Simulation summary

Formula & Case & Functional & Remark & Result \\
\hline
reaction Ti(CH3CH(CH3)O)4* → Ti(CH3CH(CH3)O)3(CH3C(CH3)O)* + H* on Si-terminated C49-TiSi2(021) (axes a < c < b) & - & harmonic transition-state theory on RPBE//rev-vdW-DF2 & - & log₁₀(k_−1/s⁻¹), reverse step, per site with θ = 1 for each reacting adsorbate, T = 300 °C -2.4; log10 of the reactive sticking coefficient at 300 °C -27.0 \\
O vacancy near the interface of the (001) face of monoclinic HfO$_2$ on amorphous SiO$_2$ & site 1.5 Å inside monoclinic HfO$_2$, counted from interface 1, coordinated to 3 Hf & r²SCAN & one site in one model; the same calculation in HSE06 missed its lab check & effective U for charge state +1 0.67 eV; effective U for charge state 0 1.35 eV; effective U for charge state -1 0.42 eV \\
a free-standing (-111) film of 5 cation layers cut from monoclinic (P21/c) Hf0.5Zr0.5O2 & Hf and Zr in alternate planes, at -1.5% biaxial strain, bare & r²SCAN+rVV10 & the same calculation in HSE06 missed its lab check; the k-mesh can miss a band edge & depth of the bulk valence band maximum below the higher of the two surface vacuum levels 7.39 eV; ionisation energy I from bulk E$_v$ at the face with lower E$_{vac}$ 7.36 eV \\
bare Ge(100), with buckled dimers (p(2×2)) & etch step PF3(g) → F (on 1 Ge) + PF2 (on 1 Ge) (PF3 breaking its P-F bond), 1.28 nm² cell & transition-state theory on HSE06-D3(BJ)//r²SCAN+rVV10 & not checked against measurements; a higher saddle may lie on the way & log10 of the reaction rate per free site in s⁻¹ from the gas phase at 1 Torr and 250 °C 1.3; log10 of the reaction rate per free site in s⁻¹ from the gas phase at 1 Torr and 600 °C 1.6; log₁₀ of the surface reaction rate constant k (s⁻¹) from the adsorbed state at 25 °C 0.6; log₁₀ of the surface reaction rate constant k (s⁻¹) from the adsorbed state at 250 °C 5.8; log₁₀ of the surface reaction rate constant k (s⁻¹) from the adsorbed state at 600 °C 8.6 \\
complex of MoH(O)F$_3$ with BH$_2$F formed when MoOF$_4$ and BH$_3$ exchange ligands in the gas phase & spin singlet & ωB97X-D3(BJ) & - & molar entropy at 298 K and 1 bar referenced to the isolated reactants -139.4 J/(mol K); length of the additional Mo-B bond between the two reactants 2.63 Å; bond order (Mayer) of the additional Mo···B bonding interaction between the reactants 0.22; overall charge on the first reactant's atoms by Hirshfeld (stockholder) partitioning 0.10 e \\
ZrCl$_4$ on GaN(0001), top Ga atoms three-quarters OH-terminated and one-quarter H$_2$O-terminated & coverage 0.95 per nm², reacted: split into ZrCl3 (on O) and Cl (on Ga), 1 Zr-Cl bond opened & r²SCAN+rVV10 & not checked against measurements; the slab has an unscreened polarization field; the surface is metastable, as it has a lower form; other products may be lower & reactive adsorption energy from the gas (negative if exothermic) -2.79 eV \\
Si(001)-(2×1)-H surface & reaction Ge2H6(g) + H* → GeH3* + GeH4(g) (exchange with a surface group; the molecule's Ge atom gives one of its own H atoms to the leaving group, and takes the surface's) at a surface Si atom, surface cell area 2.36 nm² & HSE06-D3(BJ)//r²SCAN+rVV10 & not checked against measurements & reactant adsorption energy (negative if bound) -0.54 eV; reaction energy with both reactants and products at infinite separation -0.26 eV; energy change from separated reactants to products still adsorbed on the surface -0.49 eV; energy required to desorb the gaseous product 0.23 eV \\
amorphous Ga-Zn oxide (Ga:Zn = 5:1) & O atom (bonded to 3 Ga; 2.94 Å from the defect) at interstitial H (charge +1; as a hydroxyl; nearest metals Ga at 2.4 Å, Zn at 2.4 Å, Ga at 2.6 Å, Ga at 3.1 Å and Ga at 3.2 Å) & r²SCAN & such values missed their lab check; a learned potential made the glass & oxygen-17 quadrupolar coupling C_Q 5.57 MHz; EFG tensor asymmetry 0.28 \\
(101)-oriented α-cristobalite SiO$_2$ with surface concentrations of 2.4 × 10¹⁴ OSi(CH3)3/cm² and 2.4 × 10¹⁴ OH/cm² & intact adsorbed HfBr4, adsorbate coverage of 0.61 per nm² & r²SCAN on r²SCAN+rVV10 geometries & one of several forms of this termination & adsorbate-induced VL shift vs. the surface before adsorption 0.49 eV \\
gaseous SiS & name: silicon monosulfide & ωB97X-D3(BJ) & - & zero point energy (ZPE) 0.050 eV; harmonic vibrational frequency 799 cm^-1 \\
low-density non-crystalline InGaZnO$_4$ (mass density 5.24 g/cm³) & Ga atom (bonded to 4 O; 3.57 Å from the defect) at an O vacancy holding one H (charge +1; as H on metal; the missing O was bonded to 1 Ga and 2 Zn; nearest metals Ga at 1.6 Å, Zn at 2.0 Å, Zn at 2.1 Å, Zn at 3.4 Å and Ga at 3.6 Å) & r²SCAN & not checked against measurements; a learned potential made the glass; without the cell's charged background, about 0.2 eV higher per unit of positive charge; with the core hole its sign may differ & ΔE$_B$(Ga 1s, initial state) with respect to the pristine-film Ga average 0.05 eV; initial-state chemical shift of the Ga 1s XPS binding energy from the same atom's defect-free value 0.22 eV \\
beta-trisilicon tetranitride & Sn$_{\mathrm{Si}}$ center, charge state -2, off-site Sn (interstitial–vacancy-like), free-carrier scattering neglected, defect concentration 1×10²⁰ cm⁻³, directionally averaged & HSE06 (partly with r²SCAN force constants) + T-matrix and Boltzmann transport & the same calculation in r2SCAN missed its lab check on dopants that give free carriers; the defect's scattering is probably a little low; this method makes the pure crystal's conductivity far too high & extra thermal resistivity at T = 300 K 11 m K/kW \\
reaction CH* → C* + H* on Ni/Si-terminated NiSi(111) precovered with 7.8 Si per nm² & 1.16 nm² surface supercell & RPBE//rev-vdW-DF2 & - & E$_{TS}$(covered) − E$_{TS}$(clean), both relative to the gas phase 0.15 eV \\
gas-phase reaction AsMe2(NEtMe) → AsMe2 + NEtMe & - & ωB97M(2)//PBE0-D3(BJ) & not checked against measurements & bond strength as the dissociation enthalpy at T = 298 K 246.7 kJ/mol \\
Cr3Si-type Mo$_3$Os & at the r2SCAN equilibrium geometry & PBEsol & - & v$_F$ (Fermi-surface average) 4.23 ×10⁵ m/s \\
a free-standing (110) film of 8 cation layers cut from zinc blende (F-43m) ZnO & indexed on a 4.5 × 4.5 × 4.5 Å cell, bare & one-shot HSE06 on r²SCAN+rVV10 orbitals and geometries & not checked against measurements; the k-mesh can miss a band edge & energy from the valence band maximum to the vacuum level (average of both surfaces) 7.20 eV; EA (average of both surfaces) 4.50 eV; calculated band gap (counting any surface states) 2.69 eV \\
SiO$_2$/Al$_{0.25}$Ga$_{0.75}$N (polar faces) & model's 9 Ga atoms bonded to three N and one O in the Al0.25Ga0.75N in a stack & PBEsol on HSE06 geometries & atoms' shifts narrowly missed their lab check; one small model of the interface & mean initial-state ΔBE(Ga 2p) relative to the Al$_{0.25}$Ga$_{0.75}$N interior average -0.08 eV; lowest value of the initial-state Ga 2p core-level shift (CLS) with the mean line inside the Al$_{0.25}$Ga$_{0.75}$N set to zero -0.60 eV; maximum initial-state Ga 2p binding energy shift relative to the average line inside the Al$_{0.25}$Ga$_{0.75}$N 0.66 eV \\
gas-phase reaction AsCl2(NiPr2) → AsCl2 + NiPr2 & - & CCSD(T)//PBE0-D3(BJ) & not checked against measurements & bond strength as the dissociation enthalpy at T = 298 K 249.7 kJ/mol \\
dissociative attachment of a free electron to SiCl$_2$Br (gas phase, products SiClBr⁻ and Cl) & - & r²SCAN-D4//ωB97X-D3(BJ) & not checked against measurements & thermochemical threshold at 0 K 1.67 eV \\
W in place of one Ru atom 3.9 Å below the stepped Ru(10-15) surface & - & rev-vdW-DF2 & - & W z-coordinate relative to the top atoms of the clean slab (positive towards vacuum) -3.86 Å; off-center displacement of W 0.03 Å; shortest d(W–Ru) 2.66 Å; atoms-in-molecules (AIM) charge of tungsten 0.82 e; maximum host-atom displacement 0.04 Å \\
reaction Rh(acac)(CO)2(g) + 3 O2(g) → Rh(s) + 3 CO2(g) + 4 CO(g) + 7/2 H2(g) & acac: acetylacetonate & rev-vdW-DF2 & this method missed its lab check, putting depositions too far uphill & reaction energy (electronic) -7.33 eV; reaction free energy ΔG(T = 200 °C, p$_i$ = 1 bar for each gas) -12.27 eV; reaction free energy ΔG(T = 300 °C, p$_i$ = 1 bar for each gas) -13.12 eV; reaction free energy ΔG(T = 400 °C, p$_i$ = 1 bar for each gas) -13.98 eV \\
clean W(110) surface & Mo atom (bonded to 2 O and 2 Cl, and to 2 W of the surface) of intact adsorbed MoO2Cl2, adsorbate coverage of 0.88 per nm² & r²SCAN on r²SCAN+rVV10 geometries & partly dissociated, with a bond stretched by over 18%; at best metastable, as a reacted form is lower & ground-state partial charge on Mo from Bader analysis 1.20 e; Bader atomic charge q(Mo) in the core-hole final state, hole charge counted 0.81 e; extra electrons in the adsorbate's Bader volumes with the core hole relative to the ground state (overestimate of charge transfer) 1.25 \\
a vacancy of Te beside a vacancy of Te in the same plane in free-standing monolayer 2H-MoTe2 & - & r²SCAN+rVV10 with spin–orbit coupling & such values missed their lab check & ε(2−/−) − E$_v$ 1.25 eV; E$_c$ − ε(2−/−) -0.21 eV; vacuum-aligned ε(-1/-2) -3.69 eV \\
amorphous In-Zn mixed oxide with a molar In-to-Zn ratio of 1:2 & Zn atom (bonded to 4 O; 2.47 Å from the defect) at interstitial H (charge -1; as a hydroxyl; nearest metals Zn at 2.3 Å, Zn at 2.4 Å, Zn at 2.5 Å, In at 2.8 Å and Zn at 3.0 Å) & r²SCAN & such values missed their lab check; a learned potential made the glass; metals trap two of the electrons, and in HSE06 such forms are almost never as stable as charge +1 & zinc-67 quadrupolar coupling C_Q 38.7 MHz; EFG tensor asymmetry 0.28 \\